Simulation summary

According to r²SCAN, a neutral Sn-on-Ni antisite (site 3 of 4) in La3Ni8Sn (space group Cm) (36-atom cell, from the pure elements) has a formation enthalpy of 0.3 eV.